r2SCAN on r2SCAN+rVV10 geometries run on dehydrated amorphous SiO2 surface exposing strained silicon atoms and bearing 1.4 free OH groups per square nanometer, C atom (in C4H12NSi; bonded to 2 H, N and C; one of 2 alike) of reacted SiH2(NEt2)2 (split into C4H12NSi (on O) and C4H10N (on Si)), coverage 0.69 per nm² (remark: one small patch, and a learned potential made the glass; the surface is metastable, as it has a lower form; other products may be lower) finished: ground-state Bader charge of C = 0.35 e, C Bader charge (core-hole state, incl. hole charge) = -0.76 e, Bader electrons gained by the adsorbate upon core-hole creation (overestimates the charge transfer) = 0.08, range of initial-state C 1s core-level shifts among like atoms (max − min) = 0.11 eV